Simulation summary

O on N's site with added H near the interface of Al2O3 on GaN(0001) (6.2 Å into the GaN from interface 2, the N face, (000-1), of GaN against Al2O3) was studied in r2SCAN meta-GGA (remark: one site in one model; the passivant doesn't stay bonded at the defect; the same calculation in HSE06 missed its lab check), where its trap energy ET − EV for the +2/0 transition, with respect to the GaN valence band equals 1.65 eV.
Within r2SCAN meta-GGA, a Ga vacancy near the interface of SiO2 on the polar faces of GaN (3.3 Å from the SiO2/Ga-face GaN(0001) interface (interface 1), on the GaN side) (remark: one site in one model; a metastable level in HSE06; the defect moves or rebonds away from this site; a broken-symmetry spin state; the same calculation in HSE06 missed its lab check) is found to have a trap energy ET − EV for the +2/+1 transition, with respect to the GaN valence band of 0.16 eV.
Within HSE06 hybrid DFT, an N vacancy with added H near the interface of Si3N4 on the polar faces of GaN (1.5 Å into the amorphous Si3N4 from interface 1, the Ga face, (0001), of GaN against Si3N4) (remark: one site in one model; a metastable level; the glass itself may hold the carrier; the passivant doesn't stay bonded at the defect; the defect moves or rebonds away from this site; this method missed its lab check) is found to have a trap energy ET − EV for the +1/0 transition, with respect to the GaN valence band of 0.91 eV.